When RbAg2YCl6 in R-3 is calculated with G0W0+BSE, the lowest direct exciton binding energy is 1.291 eV, the lowest optically allowed excitonic transition energy is 4.832 eV and the refractive index at 589 nm including excitonic effects is 1.722.

We ran BEEF-vdW on Pt2Ru in C2/m and found that its V/N is 15.2 Å^3/atom.

When Ga3InTe2Se2 in R3m (+1% biaxial strain parallel to (0001)) is calculated with r2SCAN+D3(BJ), the out-of-plane strain normal to (0001) is -0.699 %.

We ran GGA-PBEsol on SnZr3H in Pm-3m (remark: without LO-TO splitting) and found that its ω_max(Γ) is 951 cm-1.